## BiRbF₄ in Pmmn
r2SCAN shifted to the HSE06 gap with spin–orbit coupling results
photon energy at which the direct absorption coefficient reaches 1 μm⁻¹: 5.85 eV
calculated E_onset − Eg: 0.12 eV
photon energy at which the direct absorption coefficient reaches 10 μm⁻¹: 5.85 eV
589 nm absorption coefficient due to k-conserving transitions: 0.00 per μm
ideal PCE at 0.5 μm absorber thickness (direct transitions only): 0.0 %

## TaSb₃O₈ in P1
r²SCAN results
hole mass mh at 2° off the b-axis: 2.6 m_e
mh* (2° from a*): 9.5 m_e